Calculated properties

Formula  Space group  Case  Theory  Remark  Result
tetragonal ScAu2NiB  P4/mmm  -  DFT-LDA  -  density of electronic states g(E) within roughly 0.2 eV on either side of the Fermi level 0.571 states/eV per atom
ScHfSnN  P63mc  -  MS2  -  density of electronic states g(E) within roughly 0.2 eV on either side of the Fermi level 0.381 states/eV per atom
B2 RuAl  -  ε_biax = +1.5% in the (110) plane, all other strains zero  DFT (r2SCAN)  -  density of electronic states g(E) within roughly 0.2 eV on either side of the Fermi level 0.794 states/eV per atom; average vF 5.603 10⁵ m/s; ΔE vs. the undeformed cell 9.467 meV/atom; mean in-plane normal stress in the tension-positive convention 7.271 GPa
In3BN2P2  P-4m2  -0.75% biaxial strain in the (001) plane  PBEsol+D3  -  density of electronic states g(E) within roughly 0.2 eV on either side of the Fermi level 0.124 states/eV per atom
monoclinic In2Al2N3Sb  Pm  (100) in-plane biaxial strain of +3%  DFT-LDA  -  density of electronic states g(E) within roughly 0.2 eV on either side of the Fermi level 0.148 states/eV per atom; ΔE vs. the undeformed cell 16.93 meV/atom; mean in-plane normal stress in the tension-positive convention 5.404 GPa
Re5Ga  Cmmm  -  LAK  -  density of electronic states g(E) within roughly 0.2 eV on either side of the Fermi level 0.834 states/eV per atom
orthorhombic Ta3Ru4Cu  Pmmm  +4.5% uniaxial deformation along [001]  MN12-L  -  density of electronic states g(E) within roughly 0.2 eV on either side of the Fermi level 0.277 states/eV per atom
Ti  P6/mmm  +2.4% uniaxial strain along [1-100], other dimensions held  SG4  doubtful: the average over energy may be far from the value at the Fermi level itself, and can even change the other way  density of electronic states g(E) within roughly 0.2 eV on either side of the Fermi level 0.990 states/eV per atom
tetragonal ZnLaSn  P4/nmm  cell parameters taken from MgLaSn  r²SCAN-L  -  density of electronic states g(E) within roughly 0.2 eV on either side of the Fermi level 0.795 states/eV per atom
cubic Pt3Si  Pm-3m  -  OFR2  -  density of electronic states g(E) within roughly 0.2 eV on either side of the Fermi level 0.365 states/eV per atom; average vF 3.289 10⁵ m/s
trigonal Ti6C  P-31m  -  DFT (PBEsol)  -  density of electronic states g(E) within roughly 0.2 eV on either side of the Fermi level 0.937 states/eV per atom
TiRhAg2  I4/mmm  -  DFT-LDA  -  density of electronic states g(E) within roughly 0.2 eV on either side of the Fermi level 0.416 states/eV per atom; average vF 4.077 10⁵ m/s
hexagonal Ba2Al3Si  P-6m2  cell parameters taken from Ba2Ga3Si  DFT (PBEsol)  -  density of electronic states g(E) within roughly 0.2 eV on either side of the Fermi level 0.796 states/eV per atom; orientationally averaged unscreened plasma frequency 3.238 eV; ħω_p,ab 3.796 eV; intraband plasma frequency ωp (E ∥ c) 1.623 eV; product of resistivity and electron mean free path, averaged over directions 20.27 10⁻¹⁶ Ω m²; basal-plane ρλ 14.79 10⁻¹⁶ Ω m²
B20 NiSi  P213  +2.4% uniaxial strain along [001]  DFT (r2SCAN)  -  density of electronic states g(E) within roughly 0.2 eV on either side of the Fermi level 0.294 states/eV per atom; ΔE vs. the undeformed cell 1.657 meV/atom; σ (uniaxial, tension positive) 1.735 GPa
Ni3Sn-type LaAl3  -  -  DFT (r2SCAN)  doubtful  density of electronic states g(E) within roughly 0.2 eV on either side of the Fermi level 0.290 states/eV per atom
Sc3ZnGa2  P4/mmm  -  r²SCAN+D3(BJ)  -  density of electronic states g(E) within roughly 0.2 eV on either side of the Fermi level 0.481 states/eV per atom
RuNiCu  P4mm  on the lattice of CoNiCu  BEEF-vdW  -  density of electronic states g(E) within roughly 0.2 eV on either side of the Fermi level 1.164 states/eV per atom
rhombohedral WB2  R-3m  -  DFT (r2SCAN)  -  density of electronic states g(E) within roughly 0.2 eV on either side of the Fermi level 0.287 states/eV per atom
tetragonal Ir5Cd  P4/mmm  cell parameters taken from Pt5Cd  MS2  -  density of electronic states g(E) within roughly 0.2 eV on either side of the Fermi level 0.999 states/eV per atom
orthorhombic Ru2PtNi  Pmmm  -  vdW-DF-C09  -  density of electronic states g(E) within roughly 0.2 eV on either side of the Fermi level 1.460 states/eV per atom; average vF 2.956 10⁵ m/s
Cr3N2  R-3m  -2.4% uniaxial strain along [1-100]  r²SCAN+rVV10  -  density of electronic states g(E) within roughly 0.2 eV on either side of the Fermi level 0.674 states/eV per atom; ΔE vs. the undeformed cell 8.166 meV/atom; σ (uniaxial, tension positive) -12.83 GPa
hexagonal Sc4InGaN2  P-6m2  -  MS-PBEl  -  density of electronic states g(E) within roughly 0.2 eV on either side of the Fermi level 0.510 states/eV per atom
tetragonal LaRh2Si2C  I4/mmm  cell parameters taken from LaRh2Si2N  DFT (PBEsol)  -  density of electronic states g(E) within roughly 0.2 eV on either side of the Fermi level 0.429 states/eV per atom
orthorhombic Ti4C3N  Cmmm  -  DFT-LDA  -  density of electronic states g(E) within roughly 0.2 eV on either side of the Fermi level 0.230 states/eV per atom
TiNiGe  P4/nmm  -  hybrid DFT (HSE06)  -  density of electronic states g(E) within roughly 0.2 eV on either side of the Fermi level 0.268 states/eV per atom
Hf3TiN4  Pmm2  -  DFT (r2SCAN)  -  density of electronic states g(E) within roughly 0.2 eV on either side of the Fermi level 0.287 states/eV per atom
tetragonal Sr2CaAlN3  P4/mmm  -  DFT (r2SCAN)  -  density of electronic states g(E) within roughly 0.2 eV on either side of the Fermi level 0.142 states/eV per atom
orthorhombic Ta3Ru  Immm  -  DFT (PBEsol)  -  density of electronic states g(E) within roughly 0.2 eV on either side of the Fermi level 0.549 states/eV per atom; average vF 5.125 10⁵ m/s; orientationally averaged unscreened plasma frequency 5.443 eV; product of resistivity and electron mean free path, averaged over directions 10.56 10⁻¹⁶ Ω m²; energy difference ΔE with respect to the P4/mmm phase 25.20 meV/atom
MgV4GaC2  P-6m2  -  DFT (PBEsol)  -  density of electronic states g(E) within roughly 0.2 eV on either side of the Fermi level 0.538 states/eV per atom; Hill shear modulus 109.0 GPa; Hill Young's modulus EH 263.8 GPa; c11 320.6 GPa; c12 68.43 GPa; c13 81.27 GPa
FeB-type TiSi  Pnma  shear strain of +3.38% between the [100] and [010] directions  revTPSS  -  density of electronic states g(E) within roughly 0.2 eV on either side of the Fermi level 0.291 states/eV per atom; ΔE vs. the undeformed cell 8.904 meV/atom; shearing stress 5.802 GPa
trigonal RbMoTeO6  P312  +1% [0001] uniaxial strain, lateral dimensions fixed  WC  -  density of electronic states g(E) within roughly 0.2 eV on either side of the Fermi level 0.209 states/eV per atom
trigonal AlGa3N2Sb2  P3m1  -  hybrid DFT (HSE06)  -  density of electronic states g(E) within roughly 0.2 eV on either side of the Fermi level 0.272 states/eV per atom